Simulation summary

Cr2 S3 Sc2 Se3 (space group R3) by r²SCAN+rVV10 → calculated smallest valence-to-conduction band separation at the same k-point 0.92 eV